r2SCAN meta-GGA run on PbPtO4 (I4_1md), on the lattice of SnPtO4 finished: lowest zone-center optical phonon frequency (negative if imaginary) = -150.3 cm-1